Simulation summary

formula & space group & case & theory & remark & average DOS within approximately ±0.4 eV of the Fermi level [states/eV per atom] \\
\hline
MgPd$_{7}$As$_{2}$Te$_{2}$ & I4/mmm, No. 139 & Ge at the As position (Ge$_{\mathrm{As}}$), substitution level 1/4 & DFT (r2SCAN) & - & 0.400 \\
La6SnO12 & R-3 & neutral O interstitial, 38-atom cell & hybrid DFT (HSE06) & - & 0.604 \\
La$_{2}$AsSe & I4$_{1}$/amd, No. 141 & Sn at the As position (Sn$_{\mathrm{As}}$), substitution level 1/8 & hybrid DFT (HSE06) & - & 0.303 \\
Zr$_{2}$TiC & P$\bar{6}$m2, No. 187 & N at the C position (N$_{\mathrm{C}}$), substitution level 1/8 & DFT-PBEsol & doubtful: the average over energy may be far from the value at the Fermi level itself, and can even change the other way & 0.855 \\